Calculated properties

Ti2Mn2CoSn (P-3m1, #164) by DFT (r2SCAN) => energy of formation -0.15 eV per atom
Ni4SiB (P4/nbm, #125) by DFT (r2SCAN) => net moment 0.00 μB per atom
ZnS (P6422, #181) by DFT (r2SCAN) => density 4.56 g/cm³, cohesive energy 3.01 eV/atom [measured: ZnS (hexagonal, P63mc): density = 4.087 g/cm³ (298 K); ZnS (phase not stated): cohesive energy = 147 kcal/mol]
RbLiCl2 (P3121, #152) by PBE0 => net moment 0.00 μB per atom
MgMn2Zn(3 3 1) surface (F-43m, #216) by DFT (r2SCAN) => surface energy 1.36 J/m²
GaGe3Sb (Imma, #74) by r²SCAN+rVV10 => volume 25.1 Å³ per atom
C14 NbMn2, double counting: fixed, bands: pbesol, kelvin: 600 by PBEsol+DMFT at 600 K with a fixed double counting, paramagnetic => paramagnet's gap by DMFT 0.0 eV, mass enhancement by DMFT 1.49, electronic heat capacity coefficient γ by DMFT, per formula unit 17.2 mJ/(mol K²), paramagnet's largest lasting local moment along one axis by DMFT 0.62 μB, largest instantaneous local moment along one axis by DMFT 2.10 μB
Zn2GaO3(NO3) (P-1, #2) by r²SCAN+rVV10 => net moment 0.00 μB per atom
ZrNbMoS5 (Cmc21, #36) by r²SCAN+rVV10 => net moment 0.00 μB per atom
Co5Si3(10-12) surface (P63/mcm, #193) by DFT (r2SCAN) => work function 4.77 eV
Mn3Pd (Pm-3n, #223) by DFT (r2SCAN) => net moment 0.00 μB per atom
Sr2AlS3 (P21, #4) by DFT (r2SCAN) => energy of formation -1.92 eV per atom
Ba2Zn2SiN4 (C2/c) by DFT (r2SCAN) => net moment 0.00 μB per atom
LaGa3O6 (C2, #5), non-spin-polarized by DFT (r2SCAN) => density 6.10 g/cm³, cohesive energy 5.35 eV/atom
Sc3In3N2O2F20 (P1, #1) by DFT (r2SCAN) => energy of formation -2.92 eV per atom
Li5MgMn2N3S (Pc, #7) by DFT (r2SCAN) => energy of formation -0.78 eV per atom
Sn3O4 (C2/m) by r²SCAN+rVV10 => shear modulus 31 GPa, Young's modulus 74 GPa
RbPd2F6 (Fd-3m, #227) by DFT (r2SCAN) => energy of formation -1.83 eV per atom
Au2SnO4 (C2) by r²SCAN+rVV10 => net moment 0.00 μB per atom
Ga2RuO5 (Cmcm) by DFT (r2SCAN) => largest atomic moment 0.90 μB, magnetisation 0.00 T, lead of parallel spins over the best other order -150 meV per magnetic atom
Ce2YH6 (I4/mmm) by DFT (r2SCAN) => density 5.19 g/cm³, energy above competing phases 5 meV/atom, cohesive energy 3.61 eV/atom, states at Fermi level 0.35 per eV per atom
Mn6N (C2/m, #12) by DFT (r2SCAN) => bulk modulus 86 GPa
KGa2Te6Cl9 (P1, #1), start: HSE06 by derived from G0W0 from HSE06 => widening of HSE06's gap by G0W0 0.85 eV
Y2ZnRuO6 (P212121, #19) by DFT (r2SCAN) => density 5.88 g/cm³, cohesive energy 5.91 eV/atom
Ga3Bi5 (P3m1, #156) by r²SCAN+rVV10 => energy of formation 0.01 eV per atom
AgGaSiO5 (P2) by DFT (r2SCAN) => energy of formation -1.77 eV per atom
Li3FeN2 (Ia-3, #206) by DFT (r2SCAN) => net moment 0.00 μB per atom
CuGaO(AsO4) (Pnma, #62) by r²SCAN+U => volume 11.5 Å³ per atom
Na3Mn2P3 (P-1) by DFT (r2SCAN) => net moment 0.00 μB per atom
Co5O4(AsO4) (F-43m, #216), start: HSE06 by DFT (HSE06) => band gap of the HSE06 run from which G0W0 starts 1.95 eV
Cu2Au4O3 (C2, #5) by DFT (r2SCAN) => energy of formation -0.34 eV per atom
Nb3GaGe (Pmc21, #26) by DFT (r2SCAN) => volume 16.7 Å³ per atom